Calculated properties

compound; symmetry; case; measured; functional; result
FeOCl·2H2O; Pmmn; -; -; r2SCAN+U+rVV10; "density ρ 2.60 g/cm³; energy above the lowest-energy combination of other phases 109 meV per atom"
F7In2Li; Aem2; -; -; r2SCAN meta-GGA; "density ρ 4.01 g/cm³; energy above the lowest-energy combination of other phases 25 meV per atom; E_coh per atom 4.12 eV/atom"
B6CrSrTa; Imm2; -; -; r2SCAN meta-GGA; "density ρ 6.74 g/cm³; E_coh per atom 6.02 eV/atom; DOS at the Fermi level 0.263 per eV per atom"
Cl2N2S3; P2_1; -; -; PBE+D3; density ρ 2.10 g/cm³
Ca4PtAu2Pb; I4/mmm; -; -; r2SCAN meta-GGA; "density ρ 8.23 g/cm³; E_coh per atom 3.72 eV/atom; DOS at the Fermi level 0.564 per eV per atom"
Eu4P2O; I4/mmm; -; -; r2SCAN+rVV10; "density ρ 6.77 g/cm³; energy above the lowest-energy combination of other phases 34 meV per atom; E_coh per atom 4.64 eV/atom; DOS at the Fermi level 0.10 per eV per atom"
Cu2GeO4; P4/nmm; -; -; r2SCAN meta-GGA; "density ρ 5.06 g/cm³; E_coh per atom 4.42 eV/atom"
MnO2; Pa-3; -; "MnO2 (phase not stated): cohesive energy = 4.5 eV per atom; MnO2 (pyrolusite, P42/mnm): density = 5 g/cm³"; r2SCAN meta-GGA; "density ρ 5.67 g/cm³; energy above the lowest-energy combination of other phases 171 meV per atom; E_coh per atom 4.81 eV/atom"
Pd3BrCl5; P-1; -; -; r2SCAN+rVV10; "density ρ 4.57 g/cm³; energy above the lowest-energy combination of other phases 29 meV per atom; E_coh per atom 3.01 eV/atom"
AgBr2Rb; Cmcm; -; -; r2SCAN+rVV10; "density ρ 4.79 g/cm³; E_coh per atom 2.95 eV/atom"
GePtSm; Pnma; -; -; DFT (PBE); "density ρ 11.29 g/cm³; energy above the lowest-energy combination of other phases 13 meV per atom; DOS at the Fermi level 0.52 per eV per atom"
LiRuB; P4/nmm; no spin; -; r2SCAN meta-GGA; "density ρ 5.13 g/cm³; E_coh per atom 4.94 eV/atom; DOS at the Fermi level 0.28 per eV per atom"